First-principles data

Pd4Zr3 [No. 148], (3-2-12)-oriented surface; r²SCAN; surface energy: 1.65 J/m2